crystal, symmetry, system, method, remark, result, lab value
Sn2SrTlO6, "Fm-3m, No. 225", -, "a learned potential, harmonic, on a structure that the potential relaxed and DFT didn't", -, "MLIP-predicted lowest ω_opt(Γ) (< 0 if imaginary) -209 cm-1; ω_max(Γ) (MLIP, no LO-TO splitting) 868 cm-1; lowest vibrational wavenumber among modes that double the unit cell (machine-learned force field, negative when imaginary) -201 cm-1; frequency of the most unstable phonon mode with a machine-learned interatomic potential (negative, or 0 if all modes are stable) -209 cm-1; upper limit of the phonon spectrum predicted by an ML potential 868 cm-1", -
Cd2K2Te3, "C2/c, No. 15", -, r2SCAN+rVV10, -, shear modulus μ 11 GPa; Young's modulus 27 GPa, -
Ti4Co3CaO12, "R3, No. 146", -, "r2SCAN+U, with HSE06's ε∞", -, ε(0) 78, -
AlRuRe, "P4mm, No. 99", -, DFT (PBEsol), -, volume per atom 14 Å³ per atom, -
HfMg2B6, "P6/mmm, No. 191", -, DFT (r2SCAN), -, net spin moment 0.0 μ_B/atom, -
Ge3Te2S6, "Cccm, No. 66", -, r2SCAN+rVV10, -, width of the transparency window above the lowest plasmon 1.11 eV; spectral bandwidth of optical hyperbolicity 1.72 eV; chroma √(a*² + b*²) 23; CIELAB L* 51; a* 17; color coordinate b* 15, -
Ni3Hg2SbO8, "P43212, No. 96", -, r2SCAN+U, -, net spin moment 0.0 μ_B/atom, -
Sr2Mg2O7B2, "R-3m, No. 166", -, r2SCAN+rVV10, without LO-TO splitting, highest Γ-point phonon frequency 1269 cm-1, -
coesite (SiO2), -, temperature: 300, Boltzmann equation in r2SCAN, -, "average lattice thermal conductivity at 300 K (r2SCAN) 8.42 W m⁻¹ K⁻¹; lowest directional κ_L at 300 K (r2SCAN, phonon BTE) 6.47 W m⁻¹ K⁻¹; lattice thermal conductivity anisotropy ratio κ_max/κ_min at 300 K (BTE, r2SCAN) 1.60; mean fractional phonon linewidth ⟨Γ/ω⟩ at T = 300 K from r²SCAN 1.2 %; relative coherence contribution to the lattice thermal conductivity at 300 K (BTE, r2SCAN) 7.00 %", "SiO2 (amorphous, vitreous silica): thermal conductivity = 1.4 W/(m K) (298 K)"
Ga4InMg2, "Imm2, No. 44", -, "r2SCAN, for the best-conducting or the mean polarisation", -, lowest plasmon excitation energy (polarization-averaged or polarized along the best-conducting direction) 13.08 eV, -
SiP, "R-3c, No. 167", carriers: electrons, hybrid DFT (HSE06), -, "HSE06 electron effective mass along the lightest direction 0.24 m_0; assured electron density-of-states effective mass (HSE06) 3.58 m_0; HSE06 Fermi surface complexity factor for electrons 30.4; assured HSE06 conduction-band complexity factor 30.4; smallest HSE06 direct gap between the first and second conduction bands near the band edge 0.00 eV; minimum direct CB1–CB2 splitting near the CBM (HSE06, up to 5 eV) 0.00 eV", -
Sn4CaTe5, "P4/mmm, No. 123", -, r2SCAN+rVV10, -, ΔH_f -0.6 eV per atom, -
Sn2Au2Ba, "P4/nmm, No. 129", -, DFT (r2SCAN), -, density ρ 9.69 g/cm^3; energy relative to competing phases -37 meV/atom; E_coh 3.69 eV per atom; density of states at the Fermi level 0.43 per eV per atom, -
Mg2GeSe3, Imm2, -, hybrid DFT (HSE06), -, calculated band gap 1.6 eV, -
BiRbO2, "C2/c, No. 15", -, DFT (r2SCAN), -, volume per atom 21 Å³ per atom, -
BiLa3Te2, "P-3m1, No. 164", -, r2SCAN+rVV10, -, net spin moment 0.0 μ_B/atom, -
Zn2Cs2As2Cl(103) slab, "I4/mmm, No. 139", -, DFT (r2SCAN), -, electron work function 1.9 eV, -
Hf2BTe, "P63/mmc, No. 194", -, "a learned potential, harmonic, on a structure that the potential relaxed and DFT didn't", -, "MLIP-predicted lowest ω_opt(Γ) (< 0 if imaginary) 69 cm-1; ω_max(Γ) (MLIP, no LO-TO splitting) 540 cm-1; lowest vibrational wavenumber among modes that double the unit cell (machine-learned force field, negative when imaginary) 41 cm-1; frequency of the most unstable phonon mode with a machine-learned interatomic potential (negative, or 0 if all modes are stable) 0 cm-1; upper limit of the phonon spectrum predicted by an ML potential 590 cm-1; mean phonon frequency ⟨ω⟩ (MLIP) 234 cm-1", -
BiAs, "Pnma, No. 62", -, r2SCAN+rVV10, -, volume per atom 27 Å³ per atom, -
Be3ZnTe4, "P-43m, No. 215", -, DFT (r2SCAN), -, bulk modulus K 57 GPa, -
Sn4As3Se, I4/mmm, (105) surface, DFT (PBEsol), -, surface energy σ 0.5 J m⁻², -
AgLiF4, "C2/c, No. 15", -, DFT (r2SCAN), -, bulk modulus K 41 GPa, -
Pr6K8Se3S12, "P2, No. 3", -, r2SCAN+rVV10, -, bulk modulus K 39 GPa, -
GaCo3Fe8(001) slab, "P4/mmm, No. 123", -, DFT (r2SCAN), -, surface energy σ 2.2 J m⁻², -